r²SCAN run on Ga6AlAsSb6 (space group R3m), at 2 GPa finished: unit-cell edge length a = 4.253 Å, cell parameter along the c axis = 72.88 Å, ρ = 5.459 g/cm^3, mean nearest-neighbor separation = 2.585 Å, smallest first-neighbour distance of arsenic = 2.438 Å, maximum first-shell As–neighbour separation r_max = 2.553 Å